Simulation summary

According to r²SCAN, substitutional C on the Si site at the Si-core 30° Shockley partial in the basal plane of SiC (space group P6_3mc, no. 186) (4H polytype, Burgers vector 1/3⟨1-100⟩, line along ⟨11-20⟩, glide plane (0001), core structure: glide set, with its core atoms paired along the line, one defect per 12.3 Å of line) (remark: this method missed its lab check in Si) has a defect–dislocation binding energy at EF = EV + 0.44 eV, positive for attraction of 2.00 eV and a defect–dislocation binding energy at EF = EV + 2.44 eV, positive for attraction of 1.64 eV. According to HSE06 ΔSCF on r²SCAN+rVV10 geometries, a Zr atom (in C6H18N3Zr; bonded to 3 N, and to O of the surface) of the adsorbed product of the step O-H* + Zr(NMe2)4 → O-Zr(NMe2)3* + HNMe2 on Ge(100)-(2×1), with one OH and one H on each dimer, and every OH on the same side of the row (coverage 0.78 per nm²) (remark: its lab check passed, but had no case like this; its calibration, in a metal, may not carry over; the product may have lower forms; less sure for a transition metal in a compound) has an EB(Zr 3d5/2) (adsorbate-free surface E_vac = 0, calibrated to one experimental line) of 185.08 eV. According to r²SCAN, an N vacancy near the interface of Al2O3 on GaN(0001) (0.9 Å into the GaN from interface 2, the N face, (000-1), of GaN against Al2O3) (remark: one site in one model; a lower state of another sort isn't counted; the same calculation in HSE06 missed its lab check) has an ε(+3/+1) − E_VBM, GaN of 0.21 eV. At the ωB97X-D3(BJ) level, gaseous CrO2Et2⁻ (doublet, anion of: diethyldioxochromium) shows a Cr partial atomic charge (Hirshfeld) of 0.54 e, a partial charge per O atom (Hirshfeld) of -0.48 e, a q_Hirshfeld per Et ligand of -0.29 e, a Cr Hirshfeld spin population of 1.04, an unpaired spin population on each oxygen from Hirshfeld analysis of -0.04 and a Hirshfeld spin population on each ethyl ligand of 0.01. According to PBEsol on rescaled r²SCAN geometries, an unsupported 1.76-nm-thick nanosheet with (0001) faces, made of NbSi2 (space group P6_222, no. 180) (8-layer slab at 300 K, current in the [10-10] direction) (remark: not checked against measurements) has a ballistic Landauer conductance per unit width at μ − EF = -0.2 eV of 8.87 G₀/nm, a ballistic Landauer conductance per unit width at μ − EF = -0.1 eV of 8.80 G₀/nm, a ballistic Landauer conductance per unit width at μ − EF = +0.1 eV of 9.31 G₀/nm and a ballistic Landauer conductance per unit width at μ − EF = +0.2 eV of 9.20 G₀/nm. According to CCSD(T)//ωB97X-D3(BJ), the addition reaction WO2Cl2 + H2S → WO(OH)(SH)Cl2 in the gas phase (remark: not checked against measurements; its basis overbinds saddles with such heavy atoms, so the barrier is probably too low) has a singlet TS enthalpy relative to isolated reactants (T = 298 K) of 72.1 kJ/mol. At the HSE06 on r²SCAN+rVV10 geometries level, a bilayer of PtSSe (S-Pt-Se from the bottom) in AbC BcA stacking (stacking listed bottom to top, anions in uppercase) (remark: not checked against measurements) shows a theoretical electronic band gap of 1.5 eV. At the r²SCAN level, an O atom (bonded to 1 In and 2 Zn; 2.97 Å from the defect) at an O vacancy with one H 2.2 Å away (charge -1; as H on metal; the missing O was bonded to 2 Ga and 1 Zn; the metals nearest to the vacant site are Ga at 1.6 Å, Zn at 1.7 Å, Ga at 2.7 Å, Zn at 3.1 Å and Zn at 3.2 Å) in amorphous indium gallium zinc oxide with an atomic ratio of In:Ga:Zn = 1:1:2 (remark: such values missed their lab check; a learned potential made the glass; metals trap two of the electrons, and in HSE06 such forms are almost never as stable as charge +1; includes a lasting rearrangement of the glass) shows a C_Q(¹⁷O) of 4.74 MHz and a quadrupolar asymmetry of 0.50. At the HSE06 level, Mg on the Ga site in beta-Ga2O3 (space group C2/m, no. 12) (4i Wyckoff site, 6 O neighbours, mean distance 2.00 Å) (remark: the host's gap may be too narrow; not checked against measurements) shows a transition level (+/-) above Ev of 0.85 eV and a transition level (+/-) below Ec of 3.36 eV. At the r²SCAN level, a Si dangling bond (backed by three Si, a centre of the Pb family) with Al in place of the Si near the interface of SiO2 on Si(001) (model 3) (0.9 Å into the Si from interface 1) (remark: one site in one model; shallow levels aren't counted) shows a q for all EF within the Si band gap of 0.00 e. According to PBE0-D3(BJ) on r²SCAN+rVV10 geometries, the reaction Al-O + H2 → Al-H + H-O of one molecule with one Al-O bond in non-crystalline Al3O3N (single representative site, d(Al–O) = 1.79 Å, attacked Al coordination: 2 O + 2 N, leaving O coordination: 3 Al, ∠Al–O–Al = 119° and 139° to the breaking bond) (remark: barely checked against measurements; a learned potential made the glass; other bonds change too; probably about 0.2 eV too low, to judge by coupled cluster on molecules; the search is unsure in glasses with a metal; the attacked bond doesn't fully break) has a barrier height ΔE‡ relative to the infinitely separated molecule and glass of 2.51 eV. According to HSE06, an O vacancy holding one H (charge 0; as H on metal; the missing O was bonded to 2 In and 2 Ga; nearest metals Ga at 1.7 Å, Ga at 2.3 Å, In at 2.4 Å, In at 2.6 Å and Ga at 3.6 Å) in amorphous indium gallium oxide with an atomic In:Ga ratio of 1:2 (remark: not checked against measurements; a learned potential made the glass; a separate and much higher structure than the next lower charge's; it may ionize in a larger cell) has a relative energy E_rel (zero at the mean of the two neighboring charge states, positive for a never-stable form) of 2.49 eV.